{"formula": "SrIn2P2", "sg": "R-3m", "case": "(11-20) surface, 4.1 Å film", "xc": "r2SCAN+D3(BJ)-ATM", "ionization potential (IP) [eV]": 3.9}
{"formula": "lithium thallium chloride LiTlCl4", "sg": "#12", "case": "neutral vacant chlorine site (next to 2 Li and 1 Tl), 36 atoms/cell", "xc": "r2SCAN+D3(BJ)", "remark": "doubtful: the moment doesn't fit the electron count, so bands are partly filled on this k-mesh", "calculated largest gap near E_F [eV]": 1.166, "calculated HOMO-LUMO energy gap ΔE_HL [eV]": 0.000}
{"formula": "barium arsenide BaAs3", "sg": "#12", "xc": "GAM", "remark": "doubtful: it includes the strain energy of another functional's geometry", "formation energy [eV atom⁻¹]": -0.4}
{"formula": "Nb-Pt compound Nb2Pt3", "sg": "#12", "case": "gold substitutional on platinum (next to 8 Nb and 4 Pt), 1 of 21 replaced", "xc": "N12", "DOS near E_F (about ±0.4 eV) [states/eV per atom]": 0.668}
{"formula": "Y-Pt-Cu compound Y2Pt3Cu", "sg": "#194", "xc": "SevenNet-l3i5 (machine-learned potential)", "remark": "without LO-TO splitting", "highest phonon wavenumber at q = 0 (without LO–TO splitting) [cm^-1]": 224}
{"formula": "(11-20)-oriented eta-Ti3N2 surface", "case": "film 6.0 angstroms in thickness", "xc": "DFT-r2SCAN", "E_surf [J/m^2]": 2.9}
{"formula": "Ca-Ni-Ga compound Ca2Ni2Ga3", "sg": "#12", "case": "(100) surface plane, film 4.5 angstroms in thickness", "xc": "DFT-PBEsol", "E_vac − E_F [eV]": 2.7}
{"formula": "zinc cadmium telluride Zn2CdTe3", "sg": "#36", "case": "(100) surface plane, film 19.7 angstroms in thickness", "xc": "SG4", "remark": "doubtful: it includes the strain energy of another functional's geometry", "E_surf [J/m^2]": 0.2}